Calculated properties

Task: estimate the HSE06 on r2SCAN geometries result for a Zn atom (bonded to 4 O; 3.06 Å from the defect) at interstitial H (charge -1; as a hydroxyl; nearest metals Ga at 2.4 Å, Zn at 2.6 Å, Ga at 2.6 Å, In at 2.7 Å and In at 2.9 Å) in amorphous InGaZnO4 (cooled at 3 K/ps) (remark: such values missed their lab check; a learned potential made the glass; metals trap two of the electrons, and in HSE06 such forms are almost never as stable as charge +1; includes a lasting rearrangement of the glass).
Answer: zinc-67 quadrupolar coupling C_Q 17.2 MHz

Task: estimate the LAK on r2SCAN geometries result for a Zn atom (bonded to 5 O; to 4 O without the defect; 2.43 Å from the defect) at interstitial H (charge +1; as a hydroxyl; nearest metals Zn at 2.3 Å, Zn at 2.4 Å, Zn at 2.4 Å, Zn at 2.6 Å and Zn at 2.7 Å) in amorphous InGaZnO_x (In/Ga/Zn molar ratio 1/1/4) (remark: such values missed their lab check; a learned potential made the glass; includes a lasting rearrangement of the glass).
Answer: zinc-67 quadrupolar coupling C_Q -12.8 MHz

Task: estimate the HSE06 on r2SCAN geometries result for a Zn atom (bonded to 4 O at 1.94 to 2.12 Å) in amorphous indium-zinc oxide (1:5 In:Zn) (sample 1, generated by quenching, no defect introduced) (remark: such values missed their lab check; a learned potential made the glass).
Answer: zinc-67 quadrupolar coupling C_Q 38.2 MHz

Q: What does r2SCAN with semicore states give for a Zn atom (bonded to 4 O at 1.83 to 2.08 Å) in amorphous InGaZnO_x (In/Ga/Zn molar ratio 1/1/2) (sample 4, generated by quenching, no defect introduced) (remark: such values missed their lab check; a learned potential made the glass)?
A: The zinc-67 quadrupolar coupling C_Q is -30.2 MHz.